When AlYBa$_2$O$_5$ (P2$_1$/c) is calculated with DFT-r2SCAN, the bulk modulus K is 85 GPa.
When Pd$_2$NiSb$_2$ (Ibam) is calculated with DFT-r2SCAN, the bulk modulus K is 116 GPa.